formula  space group  functional  crystallographic density D_x [g/cc]  formation energy ΔE_cp relative to the most competing phases [meV/atom]  density of states at the Fermi level [per eV per atom]
orthorhombic La₂Ag₅Al₅  Pmmm, no. 47  DFT-PBEsol  6.75  -8  0.34